DFT results

rutile (titania), interstitial manganese atom ($\mathrm{Mn_{i}}$) / hybrid DFT (HSE06) (remark: a lower state may be missing; less sure for a partly filled d or f shell; a charge may not be stable; the host's gap is unsure; this method missed its lab check) / (+2/+3) triple donor level above the valence band: 3.03 eV / (+2/+3) triple donor level below the conduction band: 0.38 eV / (+1/+2) double donor level above the valence band: 3.24 eV / (+1/+2) double donor level below the conduction band: 0.16 eV
amorphous indium gallium zinc oxide with an atomic ratio of In:Ga:Zn = 2:2:1, O atom (bonded to 1 In, 1 Ga and 1 Zn at 1.89 to 2.12 Å) (the higher in coupling of 2 such), quenched structure 6, no defects / LAK on r2SCAN geometries (remark: such values missed their lab check; a learned potential made the glass) / ¹⁷O quadrupole coupling constant (C_Q): 5.67 MHz